DFT results

[DFT (PBE)] PtF4 in Cmce, no spin: density = 6.39 g/cm³, cohesive energy = 3.21 eV/atom, states at Fermi level = 0.40 per eV per atom [experiment: PtF4 (Fdd2): density 7.08 g/cm³]
[r2SCAN+rVV10] orthorhombic K2CuBr2Cl2 in No. 65: density = 2.94 g/cm³, energy above competing phases = 17 meV/atom, cohesive energy = 3.13 eV/atom
[DFT (r2SCAN)] Ba2VMoO6 in Fm-3m: density = 6.64 g/cm³, cohesive energy = 5.98 eV/atom, states at Fermi level = 0.145 per eV per atom
[DFT (r2SCAN)] FeBe5 in F-43m, no spin: density = 3.46 g/cm³, cohesive energy = 3.92 eV/atom, states at Fermi level = 0.89 per eV per atom [experiment: FeBe5 (phase not stated): density 3.289 g/cm³ (X-ray density)]
[DFT (r2SCAN)] Ca3Al in P63/mmc: density = 1.92 g/cm³, energy above competing phases = 72 meV/atom, cohesive energy = 2.56 eV/atom, states at Fermi level = 0.99 per eV per atom [experiment: Ca3Al (amorphous): density 1.8 g/cm³]
[r2SCAN+rVV10] chalcopyrite copper aluminium disulphide in No. 122: density = 3.53 g/cm³, energy above competing phases = -53 meV/atom, cohesive energy = 4.48 eV/atom [experiment: density 3.45 g/cm³]
[r2SCAN+rVV10] orthorhombic CaSn2BrCl5 in No. 38: density = 3.91 g/cm³, cohesive energy = 3.57 eV/atom
[DFT (r2SCAN)] hexagonal Ni2TlBi2Sb in No. 194, without spin polarization: density = 10.03 g/cm³, cohesive energy = 3.16 eV/atom, states at Fermi level = 0.427 per eV per atom
[DFT (r2SCAN)] trigonal KBe2F5 in No. 147: density = 2.50 g/cm³, energy above competing phases = 48 meV/atom, cohesive energy = 4.99 eV/atom
[DFT (r2SCAN)] tetragonal RaCo2ThO6 in No. 123, without spin polarization: density = 9.68 g/cm³, cohesive energy = 5.75 eV/atom, states at Fermi level = 0.055 per eV per atom
[DFT (r2SCAN)] monoclinic TlRaLaCuO5 in No. 4: density = 8.48 g/cm³, cohesive energy = 4.87 eV/atom
[DFT (r2SCAN)] rhombohedral Ta4C2N in No. 166: density = 14.80 g/cm³, energy above competing phases = 79 meV/atom, cohesive energy = 8.22 eV/atom, states at Fermi level = 0.29 per eV per atom